First-principles data

Q: What does r²SCAN+D4 give for the (01-13) face of SbTe2 in P-3m1, #164?
A: The surface energy is 0.2 J/m2.

Q: What does r²SCAN give for the (01-15) face of InHgAsSe in R3m, #160?
A: The surface energy is 0.5 J/m2.

Q: What does r²SCAN+rVV10 give for the (101) face of SnCdSb2 in I-42d, #122?
A: The surface energy is 0.6 J/m2.

Q: What does GGA-PBEsol give for the (100) face of wurtzite-derived magnesium germanium nitride?
A: The surface energy is 1.8 J/m2.

Task: estimate the r²SCAN result for the (102) face of TiLaN2 in Pmmn, #59.
Answer: surface energy 1.4 J/m2

Q: What does r²SCAN give for the (321) face of Rh3Si7 in Im-3m, #229?
A: The surface energy is 1.3 J/m2.

Task: estimate the r²SCAN result for the (0001) face of Sn2Ag3Li3 in R3m, #160.
Answer: surface energy 0.6 J/m2

Q: What does r²SCAN give for the (110) surface of La8Ir24Ga15Bi in Cmm2?
A: The surface energy is 1.4 J/m2.

Q: What does r²SCAN give for the (20-1) surface of Ga2Al2GeO8 in C2/m?
A: The surface energy is 1.1 J/m2.

Q: What does r²SCAN+rVV10 give for the (010) face of CuK2Cl5 in Pnma, #62 (remark: may be polar)?
A: The surface energy is 0.3 J/m2.

Q: What does r²SCAN give for the (001) face of FeCu2GeSe4 in I-42m, #121?
A: The surface energy is 0.4 J/m2.

Q: What does r²SCAN+rVV10 give for the (100) face of Nb4Tl4O13 in Pmma, #51?
A: The surface energy is 1.0 J/m2.